First-principles data

Crystal  System  Theory  Remark  Result
amorphous oxide of Ga and Zn in the atomic ratio 1:1  H atom (neighbours Ga at 1.70 Å (which has 3 O), Ga at 1.75 Å (2 O); nearest O at 2.72 and 2.80 Å) at an O vacancy holding one H (charge 0; as H on metal; the missing O was bonded to 2 Ga and 1 Zn; nearest metals Ga at 1.6 Å, Ga at 1.9 Å, Zn at 2.5 Å, Zn at 3.0 Å and Zn at 3.3 Å)  LAK on r2SCAN geometries  a learned potential made the glass; this form is never the stable one in HSE06  s-projected atomic spin population (PAW sphere) 0.027 electrons
Ga2O3 in the amorphous state  Ga atom (neighbours O at 1.84, 1.85, 1.87 and 1.91 Å; nearest metal Ga at 3.20 Å; 4.09 Å from the defect) at an O vacancy (charge +1; the missing O was bonded to 4 Ga; nearest metals Ga at 1.7 Å, Ga at 2.1 Å, Ga at 2.2 Å, Ga at 2.3 Å and Ga at 3.3 Å)  HSE06 on r2SCAN geometries  a learned potential made the glass; this form is never the stable one in HSE06  s-projected atomic spin population (PAW sphere) 0.006 electrons; l = 1 projected spin population in the atom's PAW augmentation sphere 0.005 electrons; d-orbital spin population in the atom's PAW sphere 0.001 electrons
amorphous oxide of In and Zn in the atomic ratio 1:3  In atom (neighbours O at 2.02, 2.08, 2.10 and 2.12 Å; nearest metal Zn at 2.88 Å; 2.63 Å from the defect) at an O vacancy (charge +1; the missing O was bonded to 1 In and 3 Zn; nearest metals Zn at 1.9 Å, Zn at 1.9 Å, Zn at 2.5 Å, In at 2.6 Å and In at 3.3 Å)  DFT (r2SCAN)  a learned potential made the glass; it may ionize in a larger cell; this form is never the stable one in HSE06  s-projected atomic spin population (PAW sphere) 0.003 electrons; l = 1 projected spin population in the atom's PAW augmentation sphere -0.002 electrons; d-orbital spin population in the atom's PAW sphere 0.001 electrons
amorphous In-Ga-Zn oxide (In:Ga:Zn = 5:1:6)  In atom (neighbours O at 2.07, 2.09, 2.11, 2.17 and 2.17 Å; nearest metal Zn at 3.08 Å; 2.55 Å from the defect) at interstitial H (charge 0; as H on metal; nearest metals Zn at 1.7 Å, Zn at 2.0 Å, Zn at 2.5 Å, In at 2.6 Å and Zn at 3.0 Å)  HSE06 on r2SCAN geometries  a learned potential made the glass; the structure isn't a minimum in HSE06; this form is never the stable one in HSE06  s-projected atomic spin population (PAW sphere) -0.002 electrons; l = 1 projected spin population in the atom's PAW augmentation sphere -0.003 electrons; d-orbital spin population in the atom's PAW sphere 0.001 electrons
amorphous In-Ga-Zn-O (In:Ga:Zn = 2:1:3)  In atom (neighbours O at 2.03, 2.16, 2.18 and 2.27 Å; nearest metal Zn at 2.80 Å; 1.98 Å from the defect) with the most spin in its sphere at an O vacancy (charge +1; the missing O was bonded to 1 In and 2 Zn; nearest metals Zn at 1.5 Å, In at 2.0 Å, Zn at 2.6 Å, Zn at 3.3 Å and Zn at 3.4 Å)  HSE06 on r2SCAN geometries  a learned potential made the glass; it may ionize in a larger cell; this form is never the stable one in HSE06  s-projected atomic spin population (PAW sphere) 0.082 electrons; l = 1 projected spin population in the atom's PAW augmentation sphere 0.050 electrons; d-orbital spin population in the atom's PAW sphere 0.017 electrons
amorphous InGaZnO4 generated with a cooling rate of 3 K/ps  In atom (neighbours O at 2.16, 2.20, 2.22, 2.23, 2.39 and 2.42 Å; nearest metal Ga at 3.15 Å; 2.05 Å from the defect) at an O vacancy (charge +1; the missing O was bonded to 1 In, 1 Ga and 1 Zn; nearest metals Ga at 1.9 Å, In at 2.1 Å, Zn at 2.2 Å, Ga at 3.6 Å and Ga at 3.7 Å)  HSE06 on r2SCAN geometries  a learned potential made the glass; this form is never the stable one in HSE06  s-projected atomic spin population (PAW sphere) 0.010 electrons; l = 1 projected spin population in the atom's PAW augmentation sphere 0.007 electrons; d-orbital spin population in the atom's PAW sphere 0.003 electrons
amorphous oxide of In and Zn in the atomic ratio 1:1  In atom (neighbours O at 2.06, 2.09, 2.09, 2.15 and 2.20 Å; nearest metal Zn at 3.01 Å; 4.21 Å from the defect) at interstitial H (charge 0; as H on metal; nearest metals Zn at 1.7 Å, In at 2.2 Å, Zn at 2.3 Å, In at 2.6 Å and Zn at 2.9 Å)  DFT (r2SCAN)  a learned potential made the glass; the structure isn't a minimum in HSE06; this form is never the stable one in HSE06  s-projected atomic spin population (PAW sphere) -0.001 electrons; l = 1 projected spin population in the atom's PAW augmentation sphere 0.000 electrons; d-orbital spin population in the atom's PAW sphere 0.002 electrons
amorphous oxide of Ga and Zn in the atomic ratio 1:5  H atom (neighbours Zn at 1.60 Å (which has 3 O), Zn at 1.86 Å (4 O); nearest O at 2.54 and 2.59 Å) at an O vacancy holding one H (charge 0; as H on metal; the missing O was bonded to 4 Zn; nearest metals Zn at 1.9 Å, Zn at 1.9 Å, Zn at 1.9 Å, Zn at 2.7 Å and Zn at 2.9 Å)  DFT (r2SCAN)  a learned potential made the glass; it may ionize in a larger cell; this form is never the stable one in HSE06  s-projected atomic spin population (PAW sphere) 0.022 electrons